First-principles data

Within r2SCAN+rVV10, Bi substituting for Se (Bi$_{Se}$) in cristobalite-like GeSe$_2$ (space group I$\bar{4}$2d, no. 122) is found to have a number of unpaired spins in charge state +1 of 0.0, a number of unpaired spins in charge state 0 of 1, a number of unpaired spins in charge state -1 of 0.0 and a Bi local moment for q = 0 (PAW sphere) of 0.50 μB.
Within r2SCAN meta-GGA, Sc substituting for Mg (Sc$_{Mg}$) in normal spinel Al$_2$MgO$_4$ is found to have a number of unpaired spins in charge state +1 of 0.0 and a number of unpaired spins in charge state 0 of 1.